* wurtzite AlN (P63mc), defect pair of the nitrogen self-interstitial and yttrium replacing aluminum, charge +1, spin 1, about C1 symmetry, nucleus: Al with 4 N at 1.84 to 1.88 Å, 2.75 Å from the atom with the most spin: PBEsol on HSE06 geometries (remark: the isotropic part lacks core polarization) a_iso(²⁷Al) 31.0 MHz, ²⁷Al anisotropic hyperfine constant b (A∥ = a + 2b) 5.12 MHz